Crystal; Symmetry; Case; Functional; Remark; Energy of the cheapest swap of Be and Se [eV]
Be2TeSe; I-42d; elements: Be and Se; r2SCAN; another defect is cheaper; 10.01